Simulation summary

crystal	system	functional	remark	result	observed
In substituting for Si at the Si(001)/SiO₂ interface (dimer-containing model)	impurity sheet density 1.69×10¹⁴ cm⁻²	r2SCAN	a nearly equal site gives another shift; includes band bending; an idealized interface; this method failed its lab check	electron potential energy step due to the dopant, SiO₂ side minus Si side 0.26 eV	-
ZrAg contact on Ge(110)	-	r2SCAN with HSE06 band edges	this method failed its lab check	n-type Schottky barrier height 0.58 eV; p-type Schottky barrier height 0.07 eV	-
Cu₃Au(111) on a Si-terminated W5Si3-structured Mo₅Si₃(110) substrate	-	r2SCAN+rVV10	-	ideal work of separation 2.74 J/m2; effective work of adhesion min(W_sep, 2γ_metal) 2.74 J/m2; interfacial distance 1.63 angstrom	-
Fmmm Rb2P3(011) on P-3m1 SrMg2As2(10-11)	-	r2SCAN+rVV10 with HSE06 band edges	-	valence band offset ΔE_v (positive if lower in SrMg₂As₂) 0.38 eV; conduction band offset ΔE_c (positive if lower in SrMg₂As₂) -0.12 eV	-
CuGaS₂(110)/Si(110) interface	-	r2SCAN+rVV10 with dielectric-dependent hybrid r2SCAN band edges	not checked against measurements	valence band offset ΔE_v (positive if lower in Si) -0.70 eV; conduction band offset ΔE_c (positive if lower in Si) 0.48 eV	-
GaS(0001) covered by CrCl₃(0001)	-	r2SCAN+rVV10	-	ideal work of separation 0.23 J/m2; shortest nearest-neighbour distance across the interface 3.71 angstrom; interface dipole Δ -0.04 eV	-
Au contact on Ge(110)	-	r2SCAN with HSE06 band edges	-	n-type Schottky barrier height 0.60 eV; p-type Schottky barrier height 0.05 eV	Au on Ge: Schottky barrier for electrons = 0.59 eV (300 K, n-type, highest reported value), Schottky barrier for holes = 0.07 eV (interface Fermi level relative to valence band maximum)
MgGeAs₂(101)/MgGeP₂(101) interface, lattice match 2	-	r2SCAN+rVV10 with HSE06 band edges	this method missed its lab check	valence band offset ΔE_v (positive if lower in MgGeP₂) 0.57 eV; conduction band offset ΔE_c (positive if lower in MgGeP₂) 0.00 eV	-
CuPd(110) on an antifluorite-structured Li₂O(111) substrate	-	r2SCAN+rVV10 with HSE06 band edges	-	n-type Schottky barrier height 4.74 eV	-
Nb(110) on a Si-terminated A15-structured V₃Si(111) substrate	-	r2SCAN+rVV10	-	ideal work of separation 4.28 J/m2; effective work of adhesion min(W_sep, 2γ_metal) 4.28 J/m2; angle of contact 43 degrees; interfacial distance 1.69 angstrom	-
YSi contact on ZnO(10-10)	-	r2SCAN with HSE06 band edges	this method failed its lab check	n-type Schottky barrier height -0.51 eV; p-type Schottky barrier height 3.00 eV	-
Ti₂AlN contact on 6H-SiC(000-1)	-	r2SCAN	-	interfacial energy γ -0.62 J/m2	-
Pm-3m BaNbO3(100) on I41/amd ZrSiO4(110)	-	r2SCAN+rVV10 with HSE06 band edges	this method failed a lab check: a barrier's change between two metals on one substrate	n-type Schottky barrier height 1.26 eV; p-type Schottky barrier height 5.23 eV	-
ScAg4 on Si(001)	-	r2SCAN with HSE06 band edges	this method failed its lab check	n-type Schottky barrier height 0.05 eV; p-type Schottky barrier height 1.07 eV	-
PbClF(001) covered by PtF₄(100)	-	r2SCAN+rVV10	-	ideal work of separation 0.72 J/m2; shortest nearest-neighbour distance across the interface 2.29 angstrom; interface dipole Δ 2.57 eV	-
F-43m AlAs(100) on I-42d ZnGeAs2(100), fit 3	-	HSE06	not checked against measurements	valence band offset ΔE_v (positive if lower in ZnGeAs₂) -0.57 eV; conduction band offset ΔE_c (positive if lower in ZnGeAs₂) 0.36 eV	-
monolayer HfSe2 on VSe2	-	r2SCAN+rVV10	-	ideal work of separation (unrelaxed) 0.266 J/m2; interlayer distance 3.413 angstrom; WF of the contact 5.226 eV; vacuum-level shift ΔE_vac upon sheet adsorption 0.002 eV	-
orthorhombic perovskite BaTiO₃(010) covered by AlInP₂(100) [zincblende (110)]	-	r2SCAN+rVV10	-	ideal work of separation 1.66 J/m2; shortest nearest-neighbour distance across the interface 1.83 angstrom; interface dipole Δ 2.29 eV	-
V₃Pt contact on BAs(110)	-	r2SCAN	-	interfacial energy γ 1.09 J/m2	-
Tl(0001) on a TaN(110) (rock salt type) substrate	-	r2SCAN+rVV10	-	interfacial distance 2.42 angstrom	-
GdB6 on O-terminated diamond(111)	-	r2SCAN with HSE06 band edges	this method failed its lab check; 4f levels left out	n-type Schottky barrier height 2.70 eV; p-type Schottky barrier height 2.60 eV	-
Ta₅Si₃ contact on GaN(0001)	-	r2SCAN	-	interfacial energy γ 1.99 J/m2	-
Hf₃Si₂(110)/ZnWO₄(110)	-	r2SCAN+rVV10 with HSE06 band edges	this method failed a lab check: a barrier's change between two metals on one substrate	n-type Schottky barrier height 0.48 eV; p-type Schottky barrier height 3.87 eV	-
P(010) covered by Ba₃As₁₄(001)	-	r2SCAN+rVV10	-	ideal work of separation 0.20 J/m2; shortest nearest-neighbour distance across the interface 3.37 angstrom; interface dipole Δ -0.18 eV	-
VN(100) covered by ThTe(100)	-	r2SCAN+rVV10	-	ideal work of separation 2.95 J/m2; shortest nearest-neighbour distance across the interface 2.30 angstrom; ΔΦ (ThTe relative to VN) 0.20 eV	-
GdScO₃(110)/B₆O(01-12) interface	-	r2SCAN+rVV10 with HSE06 band edges	4f levels left out	valence band offset ΔE_v (positive if lower in B₆O) -2.28 eV; conduction band offset ΔE_c (positive if lower in B₆O) 1.20 eV	-
crystalline Hf₃TaC₄ electrode on Al₂O₃, with 7 interfacial O atoms per nm²	-	r2SCAN with HSE06 band edges	a learned potential made the glass; doubtful	p-type Schottky barrier height 4.26 eV	-
Zr₂Ni(110)/TiS₃(10-1)	-	r2SCAN+rVV10 with HSE06 band edges	this method failed a lab check: a barrier's change between two metals on one substrate	n-type Schottky barrier height 0.29 eV; p-type Schottky barrier height 0.79 eV	-
Ni(001) on an In₂O₃(110) (bixbyite type) substrate	-	r2SCAN+rVV10	-	interfacial distance 1.66 angstrom	-
P42/n Zr3Si(110) on I4/mmm Pt2Si(112)	-	r2SCAN+rVV10	-	ideal work of separation 4.18 J/m2; shortest nearest-neighbour distance across the interface 2.65 angstrom; ΔΦ (Zr₃Si relative to Pt₂Si) -1.52 eV	-
F as an interstitial at the interface of SiO2 on Si(110), graded model	1.59×10¹⁴ per cm²	r2SCAN	another sort of site lies lower; a nearly equal site gives another shift; energies inside the insulator are largely the cost of charging the slab; an idealized interface; this method failed its lab check	energy difference, interstitial in the Si interior minus principal interface site 1.70 eV; substitutional site energy on the O site at the interface, relative to the main interface site -0.44 eV; energy change on moving from the main interface site to an interstitial site in the interface 0.00 eV; ΔE (interstitial in SiO₂ interior minus main interface site) 2.89 eV; ΔE (substituting for O in bulk SiO₂, relative to the main interface site) 1.23 eV	-
Mo₀.₂₅W₀.₇₅Te₂/WTeS bilayer	-	r2SCAN+rVV10	-	adhesion energy 17.83 meV/Å²; interlayer distance 3.607 angstrom; interface dipole Δ -0.135 eV	-